Calculated properties

SnSi3 [R3m]
functional: HSE03
calculated energy band gap: 0.57 eV

BaTiO3 [Amm2], +3% uniaxial strain along [010], other dimensions held
functional: GW (G₀W₀@PBE)
calculated energy band gap: 3.96 eV
experiment: BaTiO3 (P4mm): band gap 3.3 eV (n-type)

SnSiO4 [C2221], with the lattice vectors of GeSiO4
functional: LDA
calculated energy band gap: 3.02 eV

HfZr5O6 [P-6]
functional: GGA-PBE
calculated energy band gap: 0.00 eV